{"compound": "Sc2FeRuCo4C2", "space_group": "I4/mmm", "method": "LAK", "remark": "doubtful: it includes the strain energy of another functional's geometry", "mixing energy relative to ScRuCo2C and ScFeCo2C in the P4/mmm structure [meV atom⁻¹]": -29.92}